Within DFT-PBEsol, the band of the bend of SiH bonded to C and two Cl (2 modes per cell) at the reacting site after the step SiH2Cl2(g) → SiHCl2* + H* (at the two atoms of one dimer (bare Si and bare C)) on pristine Si(001)(2×1) (2.4 nm² per periodic cell) (remark: not checked against measurements; the product may have lower forms; rough, from few k-points) is found to have an in-plane IR intensity per cell (x + y) of 250 km/mol. Zinc diffusion by exchange with a vacancy in orthorhombic TiSi2 (space group Fddd) (substituting for Si, as a complex with a vacant Si site, axes ordered a < b < c) was studied in RPBE on r2SCAN geometries (remark: not checked against measurements), where its Eb(solute–vacancy), with Eb > 0 for attraction equals 0.20 eV. Within RPBE on rescaled rev-vdW-DF2 geometries, a substitutional Ag atom in the top layer of Cu(100) (remark: the same calculation in rev-vdW-DF2 missed its lab check on pure metals) is found to have a substitutional formation energy E_form (Ag supplied by solid silver, Cu removed to solid copper) of -0.16 eV and a segregation energy E_seg with respect to the same type of site at a depth of 5.4 Å (negative if this site is favoured) of -0.57 eV. gaseous Si(CF3) (name: (trifluoromethyl)silicon) was studied in B2GP-PLYP-D3(BJ)//ωB97X-D3(BJ) (remark: not checked against measurements), where its VIE equals 8.44 eV, its IE_ad (rearranged cation structure) equals 6.55 eV, its vertical EA equals 1.64 eV and its vertical electron detachment energy of the anion equals 1.91 eV. Within ωB97M-V//ωB97X-D3(BJ), the gas-phase dissociation Si(NMe2)2(OMe)⁺ → Si(NMe2)(OMe) + NMe2⁺ (remark: not checked against measurements; a ground state's spin is unsure; the ion is taken intact, though it has a lower isomer) is found to have a ΔE_diss(0 K) of 5.37 eV. the surface reaction MoCl5(ads) + SiH3(ads) → MoCl4(ads) + SiH3Cl(ads) on Mo(321) was studied in rev-vdW-DF2 (remark: this method puts whole depositions too far uphill), where its energy change of the surface reaction, each species adsorbed on its own equals 0.66 eV. Within r2SCAN + spin-orbit coupling + Boltzmann transport with a constant relaxation time, tetragonal Cu4La3P4O2 (space group I4/mmm) (structure optimized with r2SCAN) (remark: the same calculation in r2SCAN missed its lab check on Hall coefficients for a constant mean free path; a component's sign depends on the scattering that is assumed; may not be converged; so anisotropic that a polycrystal's value can lie far from the mean) is found to have an ordinary Hall coefficient R0 at 295 K in a weak field parallel to a (negative for electron-like carriers) of 5.98 ×10⁻¹⁰ m³/C, a low-field ordinary Hall coeff. (295 K, B ∥ c, n-type negative) of -1.99 ×10⁻¹⁰ m³/C and an ordinary Hall effect (OHE) coefficient averaged over orientations at 295 K (weak field, negative for electrons) of 3.32 ×10⁻¹⁰ m³/C. an unsupported 4-cation-layer HfO2 (100) slab cleaved from the centrosymmetric orthorhombic Pbcn phase (Miller indices referred to a 4.9 × 5.7 × 5.2 Å cell, clean surface) was studied in r2SCAN+rVV10 (remark: not checked against measurements), where its surface energy γ (mean of both faces) equals 2.34 J m-2, its relative energy with the bulk monoclinic (P21/c) phase set to zero equals 1205.6 meV per cation, its polymorph energy of the bulk from which the slab was cut, measured from the monoclinic (P21/c) bulk equals 120.4 meV per cation and its absolute vacuum-level difference between the two surfaces equals 0.00 eV. the gas-phase reaction Si(CH3)3(N(CH3)2) + Si(OH)(NH2)3 → Si(CH3)3(OSi(NH2)3) + HN(CH3)2 (second reactant: a molecular model of a silanol on nitride; surface modeled: silicon nitride) was studied in PW6B95-D3(BJ)//ωB97X-D3(BJ) (remark: not checked against measurements), where its enthalpy of activation at 298 K (singlet pathway, from separated reactants) equals 53.1 kJ mol⁻¹. the gas-phase reaction As(iPr)Cl2 → AsCl2 + iPr was studied in r2SCAN-D4//PBE0-D3(BJ), where its bond dissociation enthalpy (BDE) at 298 K equals 219.8 kJ mol⁻¹. Within hybrid DFT (HSE06), W on Nb's site in B-Nb2O5 (space group C2/c) (remark: spin-orbit coupling matters here, and is left out; less sure for a partly filled d or f shell; a lower state may be missing; the host's gap is unsure) is found to have a (0/+) CTL above the VBM of 3.62 eV and a (0/+) CTL below the CBM of 0.55 eV. Within transition-state theory on r2SCAN+rVV10, the reaction O-[C4H12NSi]* + MoF6 → O-MoF5* + [C4H12NSi]F at a full inhibitor layer of bis(dimethylamino)dimethylsilane (bound by SiMe2(NMe2)2 + H* → SiC4H12N* + C2H7N; 2.1 per nm²), less one molecule per cell, on a-SiO2 slab with 4.1 surface OH per nm² (10 Pa gas pressure, 1.45 nm² cell) (remark: not checked against measurements; its electronic state is in doubt; one patch of a glass that a learned potential made; the reference layer relaxed to a lower form; the slab has a lower form; with estimated vibrations) is found to have a log₁₀ of the net reaction rate per surface site (s⁻¹) at 250 °C, side reactions ignored of -13.9, a log₁₀ of the net reaction rate per surface site (s⁻¹) at 400 °C, side reactions ignored of -10.7 and a log₁₀ of the net reaction rate per surface site (s⁻¹) at 550 °C, side reactions ignored of -8.6. Within r2SCAN on r2SCAN+rVV10 geometries, a free-standing (110) slab of polar orthorhombic (Pca21) Hf0.5Zr0.5O2 with 8 cation layers (bare slab in a 2×1 supercell, with c as the polar axis and Hf planes alternating with Zr planes) (remark: not checked against measurements) is found to have a surface energy γ (mean of both faces) of 1.72 J m-2, a relative energy with the bulk monoclinic (P21/c) phase set to zero of 549.9 meV per cation, a polymorph energy of the bulk from which the slab was cut, measured from the monoclinic (P21/c) bulk of 55.3 meV per cation and an absolute vacuum-level difference between the two surfaces of 0.00 eV. Within DLPNO-CCSD(T)/CBS//B3LYP-D4 plus ωB97M-V/SMD solvation, acid-mediated hydrolysis of the silicon–fluorine bond by aqueous H3O⁺ on a halogen-etched silicon surface modeled as a SiH2(SiH3)–F cluster (3 additional explicit H₂O, etchant at 1 mol L⁻¹, associative reaction path) (remark: this method missed its lab check; probably too high, as the hydronium must stay beside the bond) is found to have a Gibbs energy of activation at 25 °C taken as the largest increase from the reactants or any preceding minimum of 82.2 kJ mol⁻¹ and a log10 k (Eyring, per bond, k in s⁻¹, 25 °C, 1 M etchant) of -1.6. Within transition-state theory on ωB97M-V//r2SCAN+rVV10, the reaction O-H* + HfCl4 → O-HfCl3* + HCl at a full inhibitor layer of acetic acid (bound by AcOH + OH* → C2H3O2* + H2O; 3.9 per nm²), less one molecule per cell, on amorphous Ta2O5 with 4.7 OH per nm² (1.27 nm² cell, gas at 10 Pa) (remark: not checked against measurements; one patch of a glass that a learned potential made; other bonds change too; the slab has a lower form; with estimated vibrations) is found to have a decadic logarithm of the reverse reaction rate constant, k in s⁻¹, at 250 °C of 9.2, an Arrhenius activation energy for desorption of the gaseous product at 250 °C of 0.41 eV and a common logarithm of k_des in s⁻¹ for the volatile product at 250 °C of 11.5. Within TASK, beta-AlNi (remark: not checked against measurements) is found to have a specific Sharvin conductance, (001) plane of 0.972 ×10¹⁵ S/m², a specific Sharvin conductance, (110) plane of 1.02 ×10¹⁵ S/m², a specific Sharvin conductance, (111) plane of 1.07 ×10¹⁵ S/m² and a ⟨G/A⟩ in the ballistic limit, averaged over all plane normals of 1.02 ×10¹⁵ S/m². Within DD-RSH-CAM, chromium substituting for tungsten in 2H-WSe2 (remark: less sure for a partly filled d or f shell; a charge may not be stable; this method missed its lab check) is found to have a (2-/-) CTL above the VBM of 1.48 eV and a (2-/-) CTL below the CBM of 0.03 eV. Within r2SCAN + harmonic transition-state theory, dangling bond on a silicon atom with two nitrogen and one oxygen nearest neighbors, in the vicinity of the Si2N2O/Si(001) interface (3.4 Å into the amorphous Si2N2O from interface 2, total charge 0, reaction: Si-H + H2O → Si-OH + H2) (remark: one path at one site in one model; only H's modes are counted; no tunnelling; not checked against measurements) is found to have a hydrogen/deuterium rate ratio of the forward reaction at 125 °C of 4.6, a hydrogen/deuterium rate ratio of the forward reaction at 400 °C of 2.7, a reverse H/D kinetic isotope effect at 125 °C of 1.4 and a reverse H/D kinetic isotope effect at 400 °C of 1.7. Within r2SCAN-D4/SMD//B3LYP-D4, F⁻ attack on a GeF3-SiH3 cluster representing SiGe with Ge–Si bond rupture in aqueous medium (3 additional explicit H₂O, etchant at 1 mol L⁻¹, associative reaction path) (remark: this method missed its lab check; the change with temperature is unreliable; ωB97M-V's barriers for Ge and SiGe are far above those from measured etch rates) is found to have a log10 k (Eyring, per bond, k in s⁻¹, 80 °C, 1 M etchant) of -7.4. Within r2SCAN+rVV10, an antipolar Pbca ZrO2 (100) slab in vacuum (6 cation layers) (top and bottom surfaces each with 2 NH3 added per 27 Å², Miller indices of the 10.1 × 5.3 × 5.1 Å cell) (remark: the same calculation in HSE06 missed its lab check; sensitive to the arrangement of H; the k-mesh can miss a band edge) is found to have a mean bulk-based ionization potential (IP) of the top and bottom surfaces of 4.65 eV. the aqueous cleavage of the Si-N bond of Si(NHSiH3)2(NH2)-NH2 (a cluster model of silicon nitride) by F⁻ (3 further explicit waters, etchant at 1 mol/L, associative path) was studied in r2SCAN-D4/SMD//B3LYP-D4 (remark: this method missed its lab check; the change with temperature is unreliable; ωB97M-V's Si-N barriers are far below those from measured etch rates), where its log10 k (Eyring, per bond, k in s⁻¹, 80 °C, 1 M etchant) equals 3.6. Within HISS, the gallium self-interstitial in hexagonal GaN (total magnetic moment 1 μB for q = +2 and 0 μB for q = +1) (remark: one vibration describes it poorly; such barriers missed their lab check, and real ones can be far lower) is found to have a classical electron trapping barrier from configuration-coordinate potential energy curves, defect charge +2 before capture of 0.29 eV, a nonradiative electron capture barrier in the Marcus approximation, charge state +2 before capture of 0.07 eV, a classical activation energy for hole capture at charge +1, from the CC diagram of 0.85 eV and a Marcus barrier for hole capture in charge state +1 of 0.36 eV. Within optB88-vdW//r2SCAN+rVV10, (dimethylamino)trimethylsilane adsorbed on AlN(0001), with NH2 on three in four of the top Al atoms and NH3 on the rest (1.00 nm² cell) (remark: not checked against measurements; the polar slab has an unscreened field) is found to have a molecular adsorption energy, E(surface + molecule) − E(surface) − E(molecule) of -0.76 eV. the gas-phase reaction [Ga(SH)3]2 → 2 Ga(SH)3 was studied in a collision-limit estimate on r2SCAN-D4//PBE0-D3(BJ) (remark: not checked against measurements), where its upper-limit estimate of log10(k∞ / s⁻¹) at T = 200 °C equals 8.5, its upper-limit estimate of log10(k∞ / s⁻¹) at T = 300 °C equals 10.3 and its upper-limit estimate of log10(k∞ / s⁻¹) at T = 400 °C equals 11.5. the reaction AlH(iPr-amd)* → Al(iPr-amd)* + H* on Al/Co-terminated CoAl(110) (iPr-amd: N,N'-diisopropylacetamidinate) was studied in optB88-vdW//rev-vdW-DF2 (remark: this method puts whole depositions too far uphill), where its energy change of the surface reaction, each species adsorbed on its own equals -0.01 eV. gaseous NbI2⁺ (triplet, cation of: niobium diiodide) was studied in PBE0-D3(BJ)//ωB97X-D3(BJ) (remark: the singlet is spin-contaminated, so the true gap is probably about twice this), where its ΔE(triplet → singlet) excluding zero-point energy equals 0.35 eV. Within RPBE//r2SCAN+rVV10, the removal of one surface atom as Ge(g) on initially bare Ge(100), with buckled dimers (p(2×2)), after adsorbing 9.4 N per nm² (1.28 nm² cell) (remark: not checked against measurements; a rebuilt layer, which a real surface needn't reach; an upper bound) is found to have a ΔE_rem (minimum over sites found, any ligands supplied by the surface) of 4.18 eV. Within DFT (r2SCAN), decohesion between adjacent (110) planes in cubic InAs (space group F-43m) (cleavage across an interplanar gap of 2.16 Å, exposing In and As atoms on each side) is found to have a normal traction Tn at rigid opening δ = 0.15 Å of 6.05 GPa, a normal traction Tn at rigid opening δ = 0.3 Å of 9.66 GPa, a normal traction Tn at rigid opening δ = 0.45 Å of 11.6 GPa, a normal traction Tn at rigid opening δ = 0.6 Å of 12.3 GPa, a normal traction Tn at rigid opening δ = 0.65 Å of 12.2 GPa and a normal traction Tn at rigid opening δ = 0.8 Å of 12.0 GPa. The reaction OctPO3H2 → C8H18O3P* + H* (by O-H scission; OctPO3H2 = octylphosphonic acid) on a-Al2O3 slab with 7.2 surface OH per nm² (in-plane cell area 2.22 nm²) was studied in r2SCAN+rVV10 (remark: not checked against measurements; one patch of a glass that a learned potential made; other bonds change too; the slab has a lower form), where its reaction energy to the adsorbed products relative to the separated reactants (annealed surface) equals -2.74 eV. Within HISS, interstitial O in amorphous In-Ga oxide (In:Ga = 1:1) (at a site where it rests at charge 0 as a peroxide ion, with O bonded to Ga at 1.89 Å, In at 2.21 Å, and O bonded to In at 2.15 Å, Ga at 2.27 Å, In at 2.37 Å) (remark: a learned potential made the glass; not checked against measurements, and a related check on crystals missed; a single hole may be bound too weakly; one site in one model) is found to have an effective Hubbard correlation energy U of the defect of -0.09 eV. a two-dimensional SnSe monolayer with the SnS-type lattice (-1% in-plane biaxial strain, relaxed starting from a polar phase) was studied in DFT (r2SCAN) (remark: not checked against measurements), where its 2D stress in the armchair direction (tensile positive) equals -0.36 N/m and its stress along the zig-zag direction (2D, positive for tension) equals -0.59 N/m. The etch step (*N)2(*NH)Si(SH) + H2O(g) → (*N)2(*NH)Si(OH) + H2S(g) (H2O replacing SH) on (0001)-oriented β-Si3N4 covered by NH2 and NH species at respective areal densities of 6.0 and 6.0 per nm² (A_cell = 1.50 nm²) was studied in r2SCAN+rVV10 (remark: this method missed its lab check on barriers; a higher saddle may lie on the way), where its forward barrier from the adsorbed state equals 1.78 eV, its relative TS energy (separated reactants = 0) equals 1.36 eV and its reverse barrier height measured from the adsorbed product state equals 2.39 eV.